Computed values

PET-MAD-S 1.6 (machine-learned potential) predicts that monoclinic Cu₂Pb₂PBi₃ (C2, monoclinic) has a bulk modulus B_0 of 46 GPa.
PET-MAD-S 1.6 (machine-learned potential) predicts that monoclinic Ag₂ZnIn₂S₅ (Cm, monoclinic) has a bulk modulus B_0 of 58 GPa.
MACE-MPA-0 (machine-learned potential) gives orthorhombic Hf₂NbNi₄Ge₄ (Immm, orthorhombic) a bulk modulus B_0 of 174 GPa.
GGA-PBEsol predicts that cubic VMnFeIn (F4̄3m, cubic) (remark: doubtful) has a bulk modulus B_0 of 197 GPa.